According to PBE, ordered Hf₀.₅Ti₀.₅S₂ in Cmmm (+4.5% (001) biaxial strain) has a longest Ti bond length in the first coordination shell of 2.657 angstrom and a strain perpendicular to the (001) plane of -2.818 %. At the PBEsol level, baddeleyite-type TiO₂ in P2₁/c (-1.5% (010) biaxial strain) shows a longest Ti bond length in the first coordination shell of 2.143 angstrom and a strain perpendicular to the (010) plane of 1.110 %. At the r²SCAN level, C54 TiSi₂ in Fddd (external pressure of 2.5 GPa) shows a longest Ti bond length in the first coordination shell of 2.760 angstrom and a change in cell volume of -1.643 %. According to PBEsol, intermetallic TiTa₂Al₉ in Fmmm has a longest Ti bond length in the first coordination shell of 2.862 angstrom. At the PBEsol level, ordered Hf₀.₂₅Ti₀.₇₅O₂ in Cmmm (+1% (001) biaxial strain) shows a longest Ti bond length in the first coordination shell of 2.038 angstrom and a strain perpendicular to the (001) plane of -0.612 %. According to PBE, ordered Zr₀.₅Ti₀.₅O₂ in Cmmm (uniaxial strain ∥ [001]: +1.5%) has a longest Ti bond length in the first coordination shell of 2.025 angstrom and a mean transverse normal strain of -0.505 %. At the PBEsol level, tungsten titanium oxide (WTiO₄) in Cmmm (uniaxial strain ∥ [010]: +2%) shows a longest Ti bond length in the first coordination shell of 2.037 angstrom and a mean transverse normal strain of -0.338 %. At the LDA level, lead zirconium titanium oxide (Pb₃ZrTi₂O₉) in Pmm2 (-1.5% (100) biaxial strain) shows a longest Ti bond length in the first coordination shell of 2.014 angstrom and a strain perpendicular to the (100) plane of 1.170 %.